Calculations on V<sub>O3</sub> (threefold site) adjacent to Sc in HfO<sub>2</sub> with Δμ(O) = −3 eV with hybrid DFT (HSE06) (remark: Fermi level 2 eV below the conduction edge) yield a formation energy of 2.35 eV.